amorphous SiO2 with a surface OH density of 4.1 nm⁻², band of the O-H stretch of weakly hydrogen-bonded OH bonded to Si (one mode per cell) at the reacting site before the step O-H* + O-HfI3* → (O)2HfI2* + HI (earlier: HfI4 binds at O-H and loses I as HI), cell covering 1.5 square nanometres
functional: r2SCAN+rVV10
remark: not checked against measurements; one small patch, and a learned potential made the glass
infrared intensity (per cell, field normal to the surface): 140 km/mol

NH2/NH-terminated β-Si3N4(0001) (6.0 NH2 nm⁻², 6.0 NH nm⁻²), band of the wag of NH2 bonded to Hf and Si (mixed with the twist of NH2 bonded to Hf and Si; the highest in wavenumber of 3 such; one mode per cell) at the reacting site before the step N-HfCl3* + N2H4 → N-HfCl2(NHNH2)* + HCl (earlier: HfCl4 binds at N-H and loses Cl as HCl), cell covering 1.5 square nanometres
functional: rev-vdW-DF2
remark: not checked against measurements
infrared intensity (per cell, field normal to the surface): 35 km/mol

hydroxylated m-HfO2(-111) (2.3 terminal OH and 2.3 μ-OH per nm²), band of the antisymmetric C-H stretch of CH3 bonded to C (2 modes per cell) at the reacting site after the step O-H* + Ru(EtCp)(dmpd) → O-Ru(EtCp)* + Hdmpd (dmpd = 2,4-dimethylpentadienyl), cell covering 1.3 square nanometres
functional: r2SCAN+rVV10
remark: not checked against measurements; the product may have lower forms
infrared intensity (per cell, field normal to the surface): 1.6 km/mol

amorphous InGaZnO4 with a surface OH density of 6.9 nm⁻², band of the antisymmetric N-C stretch of CH2 bonded to C and N (mixed with the rock of CH3 bonded to C; one mode per cell) at the reacting site before the step O-SiH2(NEt2)* + H2O → O-SiH2(OH)* + HNEt2 (earlier: SiH2(NEt2)2 binds at O-H and loses NEt2 as HNEt2), cell covering 1.2 square nanometres
functional: GGA-PBEsol
remark: not checked against measurements; one small patch, and a learned potential made the glass
infrared intensity (per cell, field normal to the surface): 1.1 km/mol

otherwise H-covered Si(110), band of the bend of GeH bonded to Ge and two Si (2 modes per cell) at the reacting site before the step CH3* + H* → CH4(g) (at two bonded surface atoms (Ge-CH3 and Ge-H)), 1.3 nm² cell
functional: r2SCAN+rVV10
remark: not checked against measurements
infrared intensity (per cell, field normal to the surface): 1.3 km/mol

surface-hydroxylated α-Al2O3(0001) with bridge-bonded OH at an areal density of 15.3 nm⁻², band of the bend of CH bonded to two C and Ru (mixed with the C-C stretch of CH bonded to two C and Ru; the 2nd highest in wavenumber of 5 such; 2 modes per cell) at the reacting site after the step O-H* + RuCp2 → O-Ru(C5H5)* + CpH, cell covering 1.4 square nanometres
functional: GGA-PBEsol
remark: not checked against measurements; the product may have lower forms; rough, from few k-points
infrared intensity (per cell, summed over both in-plane directions): 10 km/mol

adsorbate-free Rh(111), band of the Mo-Cl stretch of Cl bonded to Mo (one mode per cell) at the reacting site before the step MoO2Cl* → MoO2* + Cl* (earlier: MoO2Cl2 dissociates at its bond to Cl), cell covering 1.0 square nanometres
functional: rev-vdW-DF2
remark: not checked against measurements
infrared intensity (per cell, field normal to the surface): 34 km/mol